Simulation summary

Q: What does LAK on r2SCAN geometries give for an O atom (bonded to 2 In and 2 Zn; 3.02 Å from the defect) at an O vacancy holding one H (charge +1; as H on metal; the missing O was bonded to 1 In and 2 Ga; nearest metals Ga at 1.7 Å, In at 2.2 Å, Ga at 2.5 Å, Zn at 3.0 Å and Ga at 3.5 Å) in amorphous InGaZnO4 of low density (5.53 g/cm³) (remark: such values missed their lab check; a learned potential made the glass)?
A: The ¹⁷O quadrupole coupling C_Q (eQV_zz/h) is -4.05 MHz.